First-principles data

bare C54-TiSi2(001), surface Ti atom (bonded to 7 Si, and to Cl of the adsorbate; 0.1 Å above the adsorbate-free surface's top heavy atom) beside intact adsorbed AlCl3, coverage 0.64 per nm²; r²SCAN+rVV10 (remark: the thin slab distorts; the surface is metastable, as it has a lower form; at best metastable, as a reacted form is lower; a bond of the surface opens); d_min(Ti–Si): 2.57 Å; max. Ti-Si bond distance: 2.90 Å; interatomic distance of the Ti-Cl bond (substrate to adsorbate): 2.52 Å